Calculated properties

Within HISS, monoclinic HfScZr6Sb4P4 [Cm, monoclinic] is found to have a density of states within about 0.4 eV of the Fermi level of 0.287 states/eV per atom.